* MoSCl3 (P-1), O substituting for Cl (site 2 of 3), 1 in 24: r²SCAN+D3(BJ) total spin moment per cell 7 μB, highest spin moment of any atom 0.765 μB
* tetragonal W2MoPd (#129): PET-MAD-S 1.6 (machine-learned potential) volume per atom 15.6 Å^3/atom
* tetragonal TaW6Mo (#123), Mo_W^{0} center (site 3 of 3), 32 atoms/cell: r2SCAN meta-GGA density of states N(E) averaged over approximately EF ± 0.4 eV 0.388 states/eV per atom
* Hf2AlC MAX phase(10-10) surface, thickness t = 11.2 Å: r2SCAN meta-GGA density of states N(E) averaged over approximately EF ± 0.2 eV 0.500 states/eV per atom
* tetragonal BaCuAs(110) surface (#109), thickness t = 6.2 Å: HSE06 hybrid DFT calculated band gap 1.17 eV
* ScInS3, neutral Sc vacancy in a sheet, 20-atom cell: TASK (remark: doubtful: the cell, or its vacuum, may be too small for this result) calculated largest gap near EF 1.462 eV, calculated energy gap between occupied and unoccupied states 1.029 eV
* trigonal SrZn2F6(11-20) surface (#162), thickness t = 8.0 Å: PET-MAD-S 1.6 (machine-learned potential) specific surface energy 0.63 J m-2
* cubic double perovskite Ba2ZnReO6, V_Re^{0} center, 40 atoms/cell: r2SCAN meta-GGA average nearest-neighbor outward relaxation at the defect site 0.285 angstrom, max. displacement of host atoms 0.285 angstrom
* tetragonal ZrWCoSi2(100) surface (#119), thickness t = 7.5 Å: BLYP (remark: doubtful) vacuum work function 3.86 eV
* tetragonal ScRh2Si2(100) surface (#139), thickness t = 7.9 Å: GGA-PBEsol vacuum work function 4.52 eV
* hexagonal Zr2Ga (#194), Zr_i^{0} center, supercell size: 36 atoms, chemical potential limit: Ga-rich: r²SCAN+SOC (remark: doubtful: it includes the strain energy of another functional's geometry) E_f 5.29 eV
* cubic HfU3N4 (#221): DFT-LDA enthalpy of formation -1.64 eV per atom
* hexagonal ZnWN2(11-20) surface (#194), thickness t = 5.8 Å: DFT-LDA ionisation energy 4.23 eV
* tetragonal Cu2AgInTiSe4 (#111): WC (remark: doubtful) harmonic mean of the directional hole effective masses 0.959 m₀
* monoclinic BaSbSe2F (#14), 2D sheet, 1L: HSE12+SOC electron affinity χ 3.93 eV
* orthorhombic Hf2SnGeO8 (#35), Ge_Sn^{0} center, 48-atom cell, chemical potentials of the pure elements: HSE06 hybrid DFT E_f 0.46 eV
* tetragonal WRhPt(110) surface (#107), thickness t = 9.7 Å: vdW-DF2 density of states N(E) averaged over approximately EF ± 0.2 eV 1.077 states/eV per atom
* tetragonal La2AsSe(110) surface (#123), thickness t = 15.2 Å: r²SCAN+SOC vacuum work function 2.60 eV
* monoclinic PdCuTe4 (#10), P_Te center (next to 1 Cu and 2 Pd), 1 in every 32 substituted: DFT-LDA (remark: doubtful: it includes the strain energy of another functional's geometry) substitution energy 0.77 eV
* CsKMg2SbAs (Imm2): BEEF-vdW harmonic mean of the directional hole effective masses 0.586 m₀, modulus of rigidity (Hill average) 11.49 GPa, polycrystalline Young's modulus (Hill) 28.16 GPa, maximum phonon frequency at Γ (simulation cell) 276.2 cm-1, Poisson's ratio from the Hill-averaged bulk and shear moduli 0.226, polycrystalline longitudinal sound velocity 3.077 km/s
* orthorhombic AuAg4Al(100) surface (#65), thickness t = 7.8 Å: HSE06 hybrid DFT calculated band gap 0.00 eV
* tetragonal Co2PtNi2Al5 (#123): PBEsol+DMFT calculated band gap 0.00 eV
* BaSr2Au6, (10-10) slab, approximately 7 Å in thickness, {11-20}-oriented with respect to the parent hexagonal axes: r2SCAN meta-GGA calculated band gap 0.00 eV
* rhombohedral Ti2In2N(10-11) surface (#166), thickness t = 8.1 Å: DFT-LDA (remark: doubtful: it includes the strain energy of another functional's geometry) specific surface energy 2.00 J m-2